Q: What does r²SCAN+rVV10 give for a RuAl(110)/FE-ZrO2(001) (Pca2_1)/RuAl(110) junction at zero bias (short circuit) (8 cation planes thick, CsCl-type RuAl strained to fit the film, abrupt single-domain model, polarization counted from cubic fluorite, polarized from bottom to top, with one O moved from the film's outermost layer into the electrode at the top interface, one per 80 Å², neutral cell, planes counted from the interface that the polarization points away from) (remark: not checked against measurements)?
A: The out-of-plane polar cation–anion displacement in cation layer 2 is 0.29 Å, the out-of-plane polar cation–anion displacement in cation layer 3 is 0.30 Å, the out-of-plane polar cation–anion displacement in cation layer 4 is 0.30 Å, the out-of-plane polar cation–anion displacement in cation layer 5 is 0.30 Å, the out-of-plane polar cation–anion displacement in cation layer 6 is 0.30 Å and the out-of-plane polar cation–anion displacement in cation layer 7 is 0.31 Å.

Q: What does r²SCAN+rVV10 give for a ferroelectric Pca2_1 Hf0.5Zr0.5O2(001) film sandwiched between Ru(0001) electrodes under short-circuit conditions (8 cation planes thick, ordered alloy, hcp Ru strained to fit the film, abrupt single-domain model, polarization counted from cubic fluorite, polarized from bottom to top, with one O vacancy in the outermost layer at the top interface, one per 79 Å², neutral cell, planes counted from the interface that the polarization points away from) (remark: not checked against measurements; the electrode is strained by up to 5.9%)?
A: The out-of-plane polar cation–anion displacement in cation layer 2 is 0.29 Å, the out-of-plane polar cation–anion displacement in cation layer 3 is 0.30 Å, the out-of-plane polar cation–anion displacement in cation layer 4 is 0.30 Å, the out-of-plane polar cation–anion displacement in cation layer 5 is 0.31 Å, the out-of-plane polar cation–anion displacement in cation layer 6 is 0.31 Å and the out-of-plane polar cation–anion displacement in cation layer 7 is 0.33 Å.

Task: estimate the r²SCAN+rVV10 result for (0001)-oriented wurtzite Al0.67Sc0.33N between shorted (111)-oriented platinum electrodes (8 cation planes thick, ordered alloy with zigzag chains of the rarer cation, fcc Pt strained to fit the film, abrupt single-domain model, with 1 N removed and 1 O added for each outermost cation at its top interface, polarized away from the top interface, planes counted from the interface that the polarization points away from) (remark: not checked against measurements).
Answer: out-of-plane polar cation–anion displacement in cation layer 2 0.52 Å, out-of-plane polar cation–anion displacement in cation layer 3 0.53 Å, out-of-plane polar cation–anion displacement in cation layer 4 0.52 Å, out-of-plane polar cation–anion displacement in cation layer 5 0.52 Å, out-of-plane polar cation–anion displacement in cation layer 6 0.52 Å and out-of-plane polar cation–anion displacement in cation layer 7 0.52 Å

Task: estimate the r²SCAN+rVV10 result for a ferroelectric Pca2_1 Hf0.5Zr0.5O2(001) film sandwiched between W(110) electrodes under short-circuit conditions (8 cation planes thick, ordered alloy, bcc W strained to fit the film, abrupt single-domain model, polarization counted from cubic fluorite, with Hf in place of all the outermost cations at its top interface, polarized away from the top interface, planes counted from the interface that the polarization points away from) (remark: not checked against measurements).
Answer: out-of-plane polar cation–anion displacement in cation layer 2 0.29 Å, out-of-plane polar cation–anion displacement in cation layer 3 0.31 Å, out-of-plane polar cation–anion displacement in cation layer 4 0.31 Å, out-of-plane polar cation–anion displacement in cation layer 5 0.31 Å, out-of-plane polar cation–anion displacement in cation layer 6 0.32 Å and out-of-plane polar cation–anion displacement in cation layer 7 0.32 Å